Computed values

formula  space group  method  result
hexagonal Ga3CuTi5  P6_3/mcm  r2SCAN  mean Bader charge (Ti) 1.04 e; mean Bader charge (Cu) -0.69 e; mean Bader charge (Ga) -1.50 e
PdSe  R3m  r2SCAN  mean Bader charge (Pd) 0.20 e; mean Bader charge (Se) -0.20 e
tetragonal Cu12Sc  I4/mmm  r2SCAN  mean Bader charge (Sc) 1.68 e; mean Bader charge (Cu) -0.14 e
C40 TaSi2  P6422  r2SCAN  mean Bader charge (Ta) 0.95 e; mean Bader charge (Si) -0.48 e